| Crystal | System | Theory | Remark | ⟨ICOHP⟩ of Cl–Y bonds, added Cl bound to 3 Y [eV] | Mean Cl-Y bond order (ICOBI) for added Cl bonded to 3 Y |
|---|---|---|---|---|---|
| initially bare bixbyite Y2O3(111), after replacing 0.5 O per nm² by 2 Cl each | 1.94 nm² cell | r²SCAN+rVV10 | from a provisional projection | -2.24 | 0.32 |